[r2SCAN] Ca6SeTe5 (C2/m): unit-cell parameter a = 7.741 angstrom, length of lattice vector b = 13.40 angstrom, c = 7.736 angstrom, density = 4.203 g/cm3, avg. NN distance rNN = 3.102 angstrom, angle β between the conventional lattice vectors a and c = 109.5 deg
[LDA] InSiS3 (P-31m), Sb substituting for Si, 1 in 6 (remark: doubtful: it includes the strain energy of another functional's geometry): ΔE_sub = 2.2 eV
[HSEsol] Cu2Te2O5Cl2 (No. 81), substitutional F on the Cl site (F_{Cl}), 1 in 8 (remark: not the ground state): computed widest DOS gap near the Fermi level EF = 3.041 eV, computed HOMO-LUMO gap = 3.041 eV, total spin magnetic moment of the cell = 8 Bohr magnetons, max. atomic spin moment ms = 0.764 Bohr magnetons
[HSE06] Y2ScGaN4 (No. 12), neutral Y self-interstitial (Y_{i}), 32-atom cell, from the pure elements (remark: doubtful: it includes the strain energy of another functional's geometry): E_f = 4.0 eV
[PBEsol] SrIr4Ga2Ge4 (No. 121): average volume per atom = 18 A^3/atom
[r2SCAN] RbHgF2Br (P21/m), (110) surface, 11.7 Å film: avg. NN distance rNN = 2.344 angstrom, z_max − z_min of the slab's atomic positions = 9.635 angstrom, shortest interatomic distance = 2.102 angstrom
[PBEsol] CuAgHPS4 (P1): transverse acoustic velocity vT in polycrystalline form = 2.235 km/s, elastic-constant Debye temperature TD = 285.3 K
[HSE06] La3Pt4Zn4 (No. 12), neutral La self-interstitial (La_{i}), 33-atom cell: D(E) averaged from about 0.4 eV below to about 0.4 eV above EF = 0.447 states/eV per atom
[r2SCAN] CsRbHgTe (No. 216), substitutional Se on the Te site (Se_{Te}), 1 in 8: ΔE_sub = 0.0 eV
[HSE06] RhSb, (001) thin film, about 10 Å thick, with As for the outermost Sb: E_vac − EF = 5.0 eV
[r2SCAN+rVV10] GeSi3C (R3m): D(E) averaged from about 0.4 eV below to about 0.4 eV above EF = 0.095 states/eV per atom
[r2SCAN] Rb3NiO2, (100) thin film, about 9 Å thick, with K for the outermost Rb: max. atomic spin moment ms = 0.938 Bohr magnetons
[r2SCAN] Sc2Zr3N4 (No. 164), substitutional In on the Sc site (In_{Sc}), 1 in 8: ΔE_sub = 5.6 eV
[DD-r2SCANH] NaAgCl6 (No. 2): computed widest DOS gap near the Fermi level EF = 2.574 eV, computed HOMO-LUMO gap = 2.116 eV
[HSE06] TiCoSi (No. 157), substitutional Re on the Si site (Re_{Si}) (next to 6 Co and 3 Ti), 1 in 9 (remark: doubtful: it includes the strain energy of another functional's geometry): ΔE_sub = 3.5 eV
[r2SCAN+SOC] LaHfNbN3 (No. 11), (100) surface, 16.7 Å film: D(E) averaged from about 0.2 eV below to about 0.2 eV above EF = 0.366 states/eV per atom
[MACE-MPA-0 (machine-learned potential)] CdSn3Te4 (No. 123): bulk modulus B0 = 38 GPa
[LDA] MgTiIrGa (F-43m), (110) surface, 15.3 Å film (remark: doubtful: it includes the strain energy of another functional's geometry): surface energy σ = 2.1 J m-2
[r2SCAN] Ga5N2As2Sb (No. 8): D(E) averaged from about 0.4 eV below to about 0.4 eV above EF = 0.082 states/eV per atom
[PBEsol] Hf5MnFe4 (No. 123): magnetic moment per atom = 0.0 μB/atom
[LAK] ScAgCuAl (No. 216), neutral Ag on the Al site (Ag_{Al}), 32-atom cell: D(E) averaged from about 0.4 eV below to about 0.4 eV above EF = 0.398 states/eV per atom
[r2SCAN] Ti5In4 (No. 139): enthalpy of formation = -0.2 eV atom⁻¹
[MACE-MPA-0 (machine-learned potential)] TiPt2Cu (No. 123): average volume per atom = 15 A^3/atom
[optB88-vdW] SbAt3 (No. 148), freestanding sheet, 2 layers: E_vac − E_VBM = 5.9 eV